vacuum-separated Hf0.5Zr0.5O2 (001) slab containing 12 cation planes and constructed from the non-centrosymmetric orthorhombic structure (space group Pca2_1), polar axis c, Hf and Zr in alternate planes, 1×2 cell, with 1 × (O²⁻ added on the positive face and O²⁻ taken off on the negative face) per 53 Å² cell / PBEsol on r2SCAN+rVV10 geometries (remark: not checked against measurements; rough, as the bare film leaves this phase) / energy change ΔE on adding charges to the faces of the bare film, per pair (negative if exothermic) 1.150 eV
vacuum-separated ZrO2 (001) slab containing 6 cation planes and constructed from the non-centrosymmetric orthorhombic structure (space group Pca2_1), polar axis c, with 1 × (O replaced by 2 Cl) on each face per 27 Å² cell, faces named by its polarization as cut / r2SCAN+rVV10 (remark: not checked against measurements; the film left that phase as it relaxed, and what it became depends on the search; rough, as the bare film leaves this phase) / reaction energy ΔEr of the pristine film with HCl, releasing H2O, per O replaced by 2 Cl (negative if favourable) -1.327 eV
a free-standing (001) film of 6 cation layers cut from polar orthorhombic (Pca21) HfO2, polar axis c, at +1.5% biaxial strain, with 1 × (OH⁻ added on the positive face and H⁺ added on the negative face) per 27 Å² cell / one-shot HSE06 on r2SCAN+rVV10 orbitals and geometries (remark: not checked against measurements; rough, as the bare film leaves this phase) / reaction energy ΔE per +/− charge pair deposited on the surfaces of the adsorbate-free slab, with H2O as reactant (negative if downhill) -0.472 eV